{"formula": "lead cadmium beryllium sulfide Pb2CdBeS4", "sg": "P3m1", "xc": "r2SCAN+rVV10", "average volume per atom [Å³ per atom]": 25.6}
{"formula": "Ga3Al2P4As", "sg": "R3m", "case": "+1% biaxial strain in the (0001) plane", "xc": "r2SCAN", "average volume per atom [Å³ per atom]": 21.1}